When a Cd dopant on a Hg site (Cd_Hg) in Cu2HgGeSe2Te2 [C2] (1 in 4) is calculated with HSE06 hybrid DFT, the substitutional energy is -0.71 eV.
When a N dopant on an O site (N_O) (site 1 of 2) in Nb4O5 [P4_2/nmc] (1 in 20) is calculated with SevenNet-0 (machine-learned potential), the substitutional energy is 2.79 eV.